Simulation summary

TaWGeSi3 in Amm2 by PBEsol → resistivity at 300 K 13.2 μΩ cm
VWGeSi3 in Amm2 by r2SCAN → resistivity at 300 K 15.9 μΩ cm